First-principles data

compound & space group & system & method & cell parameter a [angstrom] & c-axis lattice parameter [angstrom] & density [g/cm3] & average nearest-neighbor distance [angstrom] & minimum distance from Ag to any other atom [angstrom] \\
\hline
Ag1 In1 & P4mm & P4mm symmetry prior to optimization & PBE & 3.137 & 13.21 & 8.533 & 3.032 & 2.928 \\